First-principles data

Formula; Symmetry; System; Theory; Remark; Result
complexation equilibrium [Cu(H2O)6]²⁺ + C3H6NO2⁻ ⇌ [Cu(C3H6NO2)(H2O)4]⁺ + 2 H2O in water; -; ligand, in any protonation state: β-alaninate; ωB97M-V/SMD//B3LYP-D4 with 12 explicit outer waters; "this method missed its lab check; the method's mean absolute error on like measurements is 1.8 log units"; "log10 K_assoc at T = 25 °C 10.8; standard free energy of reaction (ΔG°_r, 25 °C) -61.5 kJ mol⁻¹"
Ti3SiC2 (titanium carbosilicide); P6_3/mmc; interstitial Ru atom; RPBE on r²SCAN geometries; not checked against measurements; solution energy of Ru relative to bulk Ru 0.67 eV
InGaZnO4 in a low-density amorphous state at 5.53 g/cm³; -; "O atom (of a hydroxyl; neighbours Zn at 2.03 Å (which has 4 O), Zn at 2.05 Å (4 O), In at 2.47 Å (6 O); H at 0.968 Å; 0.97 Å from the defect) at interstitial H (charge +1; as a hydroxyl; nearest metals Zn at 2.5 Å, Zn at 2.5 Å, In at 2.8 Å, Zn at 3.4 Å and In at 3.5 Å)"; HSE06 on r²SCAN geometries; "such values missed their lab check; a learned potential made the glass"; "¹⁷O C_Q -6.75 MHz; electric field gradient asymmetry parameter 0.35"
clean TiN(100) surface; -; "reaction [C4H12NSi]* + Mo(NMe2)4 → NMe2* + [C4H12NSi]Mo(NMe2)3* (Mo(NMe2)4 = tetrakis(dimethylamido)molybdenum) at a full inhibitor layer of bis(dimethylamino)dimethylsilane (bound by SiMe2(NMe2)2 → SiC4H12N* + C2H6N*; 1.1 per nm²), less one molecule per cell,, supercell area of 1.78 nm²"; r²SCAN+rVV10; "not checked against measurements; from a constrained structure, not a true saddle"; "TS energy relative to separated reactants 3.00 eV; activation barrier relative to the adsorbed state 6.22 eV"
pseudomorphic Cu on fcc Co(111); -; -; r²SCAN+rVV10; -; ε = (a∥ − a0)/a0, with a0 from the film's own fcc (111) -1.6 %
the reaction Ni(acac)* + H* → Ni* + Hacac* on Ni(111); -; Hacac: acetylacetone (enol), acac: acetylacetonate; rev-vdW-DF2; this method puts whole depositions too far uphill; reaction energy for separately adsorbed reactants and products 0.83 eV
nickel tin phosphide Ni2SnP; Pnma; r2SCAN-relaxed structure, b < c < a; r²SCAN + spin-orbit coupling + Boltzmann transport with a constant mean free path; "the same calculation in r2SCAN missed its lab check; so anisotropic that a polycrystal's value can lie far from the mean"; "low-field Hall coefficient R0 for H ∥ a at T = 295 K 4.06 ×10⁻¹⁰ m³/C; ordinary RH at 295 K (H ∥ b, low-field limit, negative if electron-like) -1.04 ×10⁻¹⁰ m³/C; initial slope dρ_H/dB of the ordinary Hall resistivity at 295 K for B ∥ c (negative if electron-like) 1.42 ×10⁻¹⁰ m³/C; ordinary Hall coefficient R0 in the weak-field limit at 295 K, averaged over directions (negative for electron-like carriers) 1.48 ×10⁻¹⁰ m³/C"
2-atom Nb cluster on the W(110) surface; -; best structure from the search, no reaction with the substrate; r²SCAN+rVV10; this method missed its lab check; "binding energy per atom relative to isolated adatoms (positive = bound) 0.20 eV; energy required to detach a single atom from the cluster onto the bare surface as an isolated adatom 0.39 eV; E_form per atom (vs. bulk metal) 0.24 eV; cohesive energy per atom of the adsorbed cluster, including its bonding to the surface, vs. free atoms (positive = bound) 6.52 eV"
Sb-substituted tetragonal WSi2(112) (Si-terminated, one Si → Sb, site depth 0.5 Å); -; -; rev-vdW-DF2; -; "Sb height above the topmost atoms of the clean surface -0.01 Å; displacement Δr of Sb from its nominal lattice site 0.51 Å; shortest d(Sb–Si) 2.81 Å; shortest d(Sb–W) 2.85 Å; net charge on antimony (Bader partitioning) -0.06 e; largest host-lattice atomic displacement u_max 0.37 Å"
gas-phase reaction WF5(SMe) → WF5 + SMe; -; -; a collision-limit estimate on PBE0-D3(BJ); not checked against measurements; "log10 of an upper bound on the high-pressure rate constant in s⁻¹ at 200 °C -5.7; log10 of an upper bound on the high-pressure rate constant in s⁻¹ at 300 °C -1.3; log10 of an upper bound on the high-pressure rate constant in s⁻¹ at 400 °C 1.7"
NMe3 adsorbed on bare cubic TaN(100), distorted; -; undissociated, 0.65 molecules/nm²; vdW-DF2; "the thin slab distorts; the surface is metastable, as it has a lower form"; min. d(N–Ta), adsorbate N to surface Ta 2.58 Å
the gas-phase addition RuOF4 + H2O → Ru(OH)2F4; -; -; ωB97M-V//ωB97X-D3(BJ); "not checked against measurements; spin-contaminated"; Δ‡H at 298 K (singlet PES, referenced to separated reactants) 165.5 kJ mol⁻¹